DFT results

DFT-LDA gives perovskite-type LaScO<sub>3</sub> ((001) film at +3% biaxial strain, space group P21/m, pseudocubic axes a ≤ b, single domain at 0 K and fixed strain) (remark: not checked against measurements) an average static dielectric constant of 37.0, a static relative permittivity along the film normal of 27.6, a static ε<sub>r</sub> (E ∥ a) of 40.8, an ε<sub>b</sub>(0) of 42.7 and a zero-frequency relative permittivity for E ∥ c of 27.6. DFT-LDA gives charge-compensated Ca-doped tetragonal HfO<sub>2</sub> (P42/nmc) with Ca on 3.12% of cation sites and vacancies on 1.56% of O sites (clamped to the polar phase's (111) plane at +3% biaxial strain, in its own lowest orientation, one quasi-random Hf31CaO63 cell) (remark: the same calculation in r2SCAN+rVV10 missed its lab check; the tetragonal cell is distorted, and is tetragonal only on average) a direction-averaged clamped-strain static permittivity of 25.0, an out-of-plane static dielectric constant (constant strain, fourfold axis ~55° from the surface normal) of 22.1, a lowest principal static dielectric constant at constant strain of 21.1, an ε<sub>2</sub>^S (static, ε<sub>1</sub>^S ≤ ε<sub>2</sub>^S ≤ ε<sub>3</sub>^S, principal values) of 24.6 and a maximum principal value of the clamped static dielectric tensor (constant strain) of 29.3. r²SCAN+rVV10 gives charge-compensated Sr-doped tetragonal ZrO<sub>2</sub> (P42/nmc) with Sr on 3.12% of cation sites and vacancies on 1.56% of O sites (clamped to the polar phase's (111) plane at +3% biaxial strain, in its own lowest orientation, one quasi-random Zr31SrO63 cell) (remark: this method missed its lab check; the tetragonal cell is distorted, and is tetragonal only on average) a direction-averaged clamped-strain static permittivity of 27.8, an out-of-plane static dielectric constant (constant strain, fourfold axis ~55° from the surface normal) of 26.1, a lowest principal static dielectric constant at constant strain of 20.5, an ε<sub>2</sub>^S (static, ε<sub>1</sub>^S ≤ ε<sub>2</sub>^S ≤ ε<sub>3</sub>^S, principal values) of 26.9 and a maximum principal value of the clamped static dielectric tensor (constant strain) of 36.0. r²SCAN+rVV10 predicts that charge-compensated Gd-doped tetragonal HfO<sub>2</sub> (P42/nmc) with Gd on 6.25% of cation sites and vacancies on 1.56% of O sites (clamped to the polar phase's (111) plane at +3% biaxial strain, in its own lowest orientation, one quasi-random Hf30Gd2O63 cell) (remark: this method missed its lab check; the tetragonal cell is distorted, and is tetragonal only on average) has a direction-averaged clamped-strain static permittivity of 27.5, an out-of-plane static dielectric constant (constant strain, fourfold axis ~55° from the surface normal) of 22.8, a lowest principal static dielectric constant at constant strain of 19.2, an ε<sub>2</sub>^S (static, ε<sub>1</sub>^S ≤ ε<sub>2</sub>^S ≤ ε<sub>3</sub>^S, principal values) of 27.3 and a maximum principal value of the clamped static dielectric tensor (constant strain) of 36.1.